- silica, (10-10) film, ca. 7 Å thick: HSE06@PBE calculated min. direct gap 4.029 eV
- lithium nitride hydride (space group I4_1/a), (001) surface, 9.8 Å thick: PBE0@PBE calculated min. direct gap 2.767 eV
- Ag2Na3Cl5 (space group Immm), (010) surface, 5.5 Å thick: r2SCAN meta-GGA calculated min. direct gap 2.951 eV
- PtZrS2Se2 (space group Pm): PBE0@PBE calculated min. direct gap 2.065 eV